DFT results

amorphous InGaZnO_x (In/Ga/Zn molar ratio 5/1/3), O atom (bonded to 2 In and 2 Zn; 2.78 Å from the defect) at interstitial H (charge -1; as H on metal; nearest metals In at 1.8 Å, In at 2.3 Å, In at 2.4 Å, Zn at 2.7 Å and In at 3.4 Å) by r²SCAN (remark: not checked against measurements; a learned potential made the glass; usually not the lowest form at this charge; includes a lasting rearrangement of the glass; without the cell's charged background, about 0.2 eV higher per unit of positive charge; with the core hole its sign may differ) -> ΔEB(O 1s, initial state) with respect to the pristine-film O average -0.14 eV, initial-state ΔBE(O 1s) vs. the same atom without the defect 0.22 eV
acetic acid adsorbed on TiN(111), with a full layer of O in the places of the next N, coverage 1.08 per nm², intact by r2SCAN+rVV10 (remark: an idealized termination; at best metastable, as a reacted form is lower in r2SCAN+rVV10; a bond of the surface opens) -> deformation energy of the substrate 1.48 eV, E(adsorbate in adsorbed geometry) − E(relaxed free adsorbate) 0.28 eV, interaction energy (E_int) of the distorted fragments, adsorbate and surface -2.59 eV, nonlocal vdW term of the adsorption energy -0.13 eV
elementary step SiClF3* + * → SiF3* + Cl* on Mo5Si3(110) with Si termination by harmonic transition-state theory on r2SCAN+rVV10//rev-vdW-DF2 (remark: the same calculation in rev-vdW-DF2 missed its lab check on barriers) -> 200 °C forward rate constant, log10(k/s⁻¹) 6.1, 300 °C forward rate constant, log10(k/s⁻¹) 7.1, 400 °C forward rate constant, log10(k/s⁻¹) 7.8, log10 of the backward rate constant in site⁻¹ s⁻¹ at 300 °C and unit coverages -4.4, log10 of the reactive sticking coefficient at 300 °C -6.2
amorphous InGaZnO4, Zn atom (bonded to 4 O; 3.96 Å from the defect) at an O vacancy holding one H (charge +1; as H on metal; the missing O was bonded to 1 In, 1 Ga and 1 Zn; nearest metals Ga at 2.0 Å, Zn at 2.0 Å, In at 2.5 Å, Zn at 3.2 Å and In at 3.4 Å) by r²SCAN (remark: such values missed their lab check; a learned potential made the glass; the sign means little, as η is near 1) -> ⁶⁷Zn NQCC (C_Q) -20.5 MHz, quadrupolar asymmetry parameter ηQ 0.90
wurtzite GaN (P63mc), interstitial Ti, charge +2, spin 1, about C3v symmetry, nucleus: N with 4 Ga at 1.98 to 2.02 Å and 1 Ti at 2.34 Å, 2.34 Å from the atom with the most spin, mean of 3 alike by DD-PBE0 on HSE06 geometries -> ¹⁴N isotropic hyperfine coupling constant 3.10 MHz, nitrogen-14 anisotropic hyperfine parameter (A∥ − a)/2 0.87 MHz, ¹⁴N NQCC 0.62 MHz, Voronoi spin population of the atom 0.044 electrons
gaseous pentacarbonyliron (Fe(CO)5), Fe atom (bonded to 5 C), isolated molecule by PBEsol ΔSCF on r2SCAN+rVV10 geometries (remark: its calibration, in a metal, may not carry over; less sure for a transition metal in a compound) -> Fe 2p3/2 BE (vs. E_vac, one-point calibration to experiment) 716.07 eV
Si (silicon), point defect As_i, charge 0, spin 1/2, about Cs symmetry, nucleus: As with 3 Si at 2.27 to 2.71 Å, part of the defect and with the most spin by r2SCAN on HSE06 geometries -> eQV_zz/h at the ⁷⁵As nucleus 110 MHz, Voronoi spin population of the atom 0.403 electrons
aqueous oxidation of the Si-Si bond of Si(OH)-Si at a corner of a ten-atom cage cut from silicon and capped with H, as on a (111) face (a cluster model of silicon) by peracetic acid, 3 extra explicit H2O, [etchant] = 1 M, multistep oxidation pathway by ωB97M-V/SMD//B3LYP-D4 (remark: this method missed its lab check; the change with temperature is unreliable) -> Δ‡G at 80 °C (greatest increase from the reactants or any preceding local minimum) 100.4 kJ mol⁻¹, base-10 logarithm of the per-bond Eyring rate in s⁻¹ at 80 °C and an etchant concentration of 1 mol L⁻¹ -2.0
gas-phase ion-pair formation e⁻ + EtOH → CH2OH⁺ + CH3⁻ + e⁻, parent molecule: ethanol by PBE0-D3(BJ)//ωB97X-D3(BJ) (remark: not checked against measurements) -> thermochemical threshold at 0 K 11.30 eV
RhSi (rhodium silicide) (Pnma), N interstitial migration, along [100], the slowest diffusion direction by RPBE + harmonic transition-state theory on rescaled r2SCAN geometries and vibrations (remark: not checked against measurements) -> base-10 logarithm of the diffusivity D (m²/s) at 100 °C -27.9, base-10 logarithm of the diffusivity D (m²/s) at 400 °C -18.2, base-10 logarithm of the diffusivity D (m²/s) at 800 °C -13.7, Arrhenius activation energy Ea of diffusion at 400 °C 1.61 eV, common logarithm of the diffusion frequency factor D₀ in m²/s at 400 °C -6.1
hydroxylated rutile SnO2(110), with 4.7 terminal OH and 4.7 bridging OH per nm², reaction O-H* + InCl3 → O-InCl2* + HCl (first ligand exchange), 1.29 nm² cell by RPBE//r2SCAN+rVV10 (remark: r2SCAN+rVV10 missed its lab check on barriers; other bonds change too; sensitive to the slab's thickness) -> Ea (relative to the adsorbed state) 1.00 eV, apparent barrier referenced to separated reactants 0.56 eV, reverse activation barrier measured from the adsorbed final state 0.14 eV, overall energy barrier including desorption (largest rise from any state to a later one) 1.00 eV
cubic boron phosphide, point defect Ti_B by r²SCAN -> nearest-neighbour Ti–P distance, charge state +1 2.20 angstrom, Ti dopant offset from the lattice site at q = +1 0.87 angstrom, nearest-neighbour Ti–P distance, charge state 0 2.20 angstrom, Ti dopant offset from the lattice site at q = 0 1.09 angstrom